DFT results

AM05 predicts that the (010) surface of InAl2As3 (Cc) (18.5 Å film) has an ionization potential of 5.03 eV. LDA predicts that the (100) surface of CaTiN2 (Pmmn) (9.0 Å film) has an ionization potential of 4.02 eV. r2SCAN gives the (11-20) surface plane of rhombohedral AgCaF3 (R3c) (11.9 Å film) an ionization potential of 6.01 eV. r2SCAN gives an atomically thin sheet of ZrSHBr (remark: doubtful) an ionization potential of 7.01 eV. r²SCAN+D3(BJ) gives an atomically thin sheet of orthorhombic YSI (Pmmn) (2 layers) an ionization potential of 6.89 eV. r2SCAN predicts that the (010) surface plane of orthorhombic Co2CuSrF8 (Cmmm) (10.8 Å film) has an ionization potential of 5.67 eV. vdW-DF-cx predicts that an atomically thin sheet of CoAuF6 has an ionization potential of 7.90 eV. r²SCAN+D3(BJ) gives the (010) surface plane of orthorhombic ScLa3O6 (Amm2) (14.0 Å film) (remark: doubtful: the cell's symmetry or starting geometry may have kept it from a lower structure) an ionization potential of 4.74 eV.